Calculated properties

compound & space group & system & theory & remark & result \\
\hline
Fe2CoO3 & - & (001) film, about 13 Å thick, with Sn for the outermost Fe & DFT (LDA) & - & average DOS within approximately ±0.2 eV of the Fermi level 0.639 states/eV per atom; spin polarisation near the Fermi level -41.94 %; largest atomic spin magnetic moment 3.506 μ_B \\
Zr4N4Cl3Br & - & neutral Br_Cl (site 2 of 2) in a sheet, 36-atom cell, from the pure elements & r2SCAN+D3(BJ) & doubtful: it includes the strain energy of another functional's geometry & formation energy 0.4 eV \\
Zn3SSe2 & P3m1 & As_S, 1 in 4 & DFT-r2SCAN & doubtful & net spin magnetic moment per cell 0.444 μ_B; largest atomic spin magnetic moment 0.092 μ_B \\
GaAl4P5 & Cm & neutral P vacancy (site 2 of 5), 30-atom cell & WC & - & net spin magnetic moment per cell 0.982 μ_B; largest atomic spin magnetic moment 0.113 μ_B \\
AuPTeI & Pmc21 & - & LAK & - & calculated E_gap 0.0 eV \\
RhLaGe3 (100) & I4mm & 4.4 Å film & LDA+SOC & - & average DOS within approximately ±0.2 eV of the Fermi level 0.709 states/eV per atom \\
TaScB4 & Pmmm & neutral H_i, 24-atom cell, from the pure elements & optB88-vdW & doubtful: it includes the strain energy of another functional's geometry & formation energy 1.6 eV \\
SnNiCuAg & Pmn21 & - & PET-OMat-S (machine-learned potential) & - & V/N 15 Å^3/atom \\
Ga6P5As & P3m1 & neutral V_P (site 2 of 5), 36-atom cell & MS2 & doubtful: the moment doesn't fit the electron count, so bands are partly filled on this k-mesh & net spin magnetic moment per cell 0.512 μ_B; largest atomic spin magnetic moment 0.044 μ_B \\
Si3Ge & Imm2 & (010) surface, 12.9 Å film, hydrogen-capped & DFT-PBE & - & E_vac − E_CBM 3.9 eV \\
Hf2Ta3C5 & Cm & - & MACE-MPA-0 (machine-learned potential) & - & V/N 12 Å^3/atom \\
Ta2Be & I4/mcm & neutral Be_Ta, 24-atom cell & DFT-PBE & - & average DOS within approximately ±0.4 eV of the Fermi level 0.687 states/eV per atom \\
Ge4H & - & two-dimensional (2D) nanosheet & optB88-vdW & - & E_vac − E_CBM 4.5 eV \\
SnCuO2 & P4mm & two-dimensional (2D) nanosheet, 4 layers & rev-vdW-DF2 & doubtful & cleavage energy 0.3 J/m2 \\
NiSi2 & P-3m1 & - & revPBE & - & average DOS within approximately ±0.2 eV of the Fermi level 0.289 states/eV per atom; mean Fermi velocity ⟨vF⟩ 9.653 10⁵ m/s \\
Au2Ga3Ba & P-3m1 & - & PET-OMAD-S (machine-learned potential) & - & formation energy per atom -0.4 eV per atom \\
AlIn4P3Sb2 (010) & R3m & 6.4 Å film & r2SCAN+D4 & - & ionisation energy 5.2 eV \\
CrTi2N3 (001) & Immm & 4.4 Å film & DFT-PBEsol & - & calculated E_gap 0.0 eV \\
MgCu2-type Mo2Hf & - & neutral V_Hf, 24-atom cell, Hf-rich & SevenNet-l3i5 (machine-learned potential) & - & formation energy 3.7 eV \\
Hf4ZrTi2IrSi8 & Pm & - & DFT (LDA) & - & average DOS within approximately ±0.4 eV of the Fermi level 0.445 states/eV per atom \\
Ga2SbAs & Pmm2 & S_As (site 2 of 2), 1 in 6 & RPBE & doubtful: it includes the strain energy of another functional's geometry & ΔE_sub 0.1 eV \\
Ni5Te8 & P-3m1 & - & revTPSS & - & average DOS within approximately ±0.4 eV of the Fermi level 0.577 states/eV per atom \\
Sr & Im-3m & Cs_Sr, 6.25% Cs & DFT-PBE & doubtful: the average over energy may be far from the value at the Fermi level itself, and can even change the other way & average DOS within approximately ±0.4 eV of the Fermi level 1.017 states/eV per atom \\
GeBi2Se2Te2 & R3m & two-dimensional (2D) nanosheet, 1 layer & vdW-DF-C09 & - & cleavage energy 0.4 J/m2 \\
MoWO6 & P4cc & - & DFT (LDA) & - & formation energy per atom -2.4 eV per atom \\
CuPt-ordered In2AsSb & R3m & neutral In vacancy (next to 1 As and 3 Sb), 28-atom cell, from the pure elements & MACE-MPA-0 (machine-learned potential) & - & formation energy 1.3 eV \\
Al4PAs2Sb & R3m & - & SevenNet-0 (machine-learned potential) & without LO-TO splitting & highest-frequency Γ mode without LO–TO splitting 416 cm⁻¹ \\
TiZr2C3 (001) & Immm & 9.7 Å film & DFT-PBEsol & - & average DOS within approximately ±0.2 eV of the Fermi level 0.247 states/eV per atom \\
CdBeSSe & R3m & - & PBE0@PBE & - & calculated E_gap 3.6 eV \\
PtSnS2Se2 & Pm & two-dimensional (2D) nanosheet, 3 layers & PBE+D3(BJ) & doubtful & ionisation energy 6.0 eV \\
WP2 & C2/m & (100) surface, 11.1 Å film & DFT-PBEsol & - & surface energy 1.8 J/m2 \\
PtRb2C2 & P-3m1 & - & PET-OMat-S (machine-learned potential) & - & formation energy per atom -0.1 eV per atom \\